Calculated properties

We ran r2SCAN on GaInO (P63/mmc) and found that its magnetization M is 0.00 μ_B/atom.
We ran r2SCAN on Cu3GaO3 (P1) and found that its formation energy is -1.05 eV per atom.
When the (10-14) facet of Ru2Fe2Li2O9 (P-3c1) is calculated with r2SCAN, the specific surface energy is 1.39 J m-2.
When ZnSnSiO5 (P-1) is calculated with r2SCAN+rVV10, the volume per atom is 11.2 Å^3/atom.
We ran r2SCAN on the (001) facet of Tc2Re2Al6La6Sr9O35 (C2/m) and found that its ionisation energy is 3.39 eV.
When MnF3 (I41/a) (transition: Curie) is calculated with HSE06 fit to orders, Monte Carlo, the Curie temperature from HSE06 energy mapping is 42 K.
We ran r2SCAN+rVV10 on SnPtF7 (C2) and found that its formation energy is -2.04 eV per atom.
When TiMn2O6 (P42/mnm) is calculated with HSE06, the calculated bandgap is 1.92 eV.
When Li2Be4SiP2 (I4/mmm) is calculated with r2SCAN, the theoretical density is 2.01 g/cm^3, the energy above the lowest-energy combination of other phases is 94 meV atom⁻¹ and the cohesive energy of the solid is 3.66 eV per atom.
We ran HSE06 on BeYbCl4 (Pnna) and found that its magnetization M is 0.00 μ_B/atom.
We ran PBEsol on Ta2HfN4H2 (P-3m1) and found that its theoretical density is 11.44 g/cm^3 and its energy above the lowest-energy combination of other phases is 22 meV atom⁻¹.
When Fe2SrSiO5 (P21/c) is calculated with r2SCAN+U, the formation energy is -2.48 eV per atom.
When the (213) facet of chalcopyrite ZnGeSb2 is calculated with r2SCAN+rVV10 (remark: may be polar), the specific surface energy is 0.77 J m-2.
We ran r2SCAN on CaIn2 (P63/mmc) and found that its magnetization M is 0.00 μ_B/atom.
When PdVGe (Pnma) is calculated with PBEsol, the magnetization M is 0.00 μ_B/atom.
When ZrCo2Se3 (P21/m) is calculated with r2SCAN+rVV10, the theoretical density is 5.84 g/cm^3, the energy above the lowest-energy combination of other phases is 61 meV atom⁻¹, the cohesive energy of the solid is 4.84 eV per atom and the DOS at the Fermi level is 0.34 per eV per atom.